DFT results

With vdW-DF-C09, we obtain for the (111) surface plane of awaruite (Ni₃Fe) (slab thickness = 4.0 Å) a D(E) averaged from about 0.2 eV below to about 0.2 eV above EF of 1.151 states/eV per atom and a highest spin moment of any atom of 2.788 μ_B.
Calculations on a (100)-oriented LuRu₂Si₂ surface (I4/mmm, #139) (slab thickness = 6.2 Å) with r²SCAN yield a surface energy σ of 2.40 J m-2.
With vdW-DF-C09, we obtain for Ge₃Si₃N₈ (Pm, #6) a mean atomic volume of 11.6 Å^3/atom.
With PBEsol, we obtain for a neutral O vacancy (V_O) (site 2 of 2) in Sr₂ZrTiO₆ (I4/m, #87) (40 atoms/cell) a mean outward displacement of first-shell atoms from the defect site of 0.069 Å and a maximum change in position of a host atom of 0.091 Å.